Simulation summary

Q: What does r²SCAN give for an In atom (with a share of the trapped electrons; neighbours O at 2.20, 2.22 and 2.22 Å; nearest metal In at 3.24 Å; 2.84 Å from the defect) at interstitial H (charge -1; as a hydroxyl; nearest metals Zn at 2.6 Å, In at 2.8 Å, In at 2.8 Å, Zn at 2.9 Å and Zn at 3.1 Å) in underdense amorphous InGaZnO4 of density 4.75 g/cm³ (remark: a learned potential made the glass; it may ionize in a larger cell; metals trap two of the electrons, and in HSE06 such forms are almost never as stable as charge +1)?
A: The increase in s-electron count within the atomic sphere relative to the same atom without the defect is 0.25.

Task: estimate the LAK on r2SCAN geometries result for an O atom (bonded to 2 In, 1 Ga and 1 Zn; 3.61 Å from the defect) at an O vacancy holding two H (charge +2; as one H on metal and a hydroxyl; the missing O was bonded to 1 In and 2 Ga; nearest metals Ga at 2.0 Å, In at 2.0 Å, Ga at 2.5 Å, Zn at 3.5 Å and Ga at 3.5 Å) in In-Ga-Zn oxide (amorphous, 2:3:1 metal atomic ratio) (remark: such values missed their lab check; a learned potential made the glass).
Answer: ¹⁷O NMR quadrupolar coupling parameter C_Q 3.48 MHz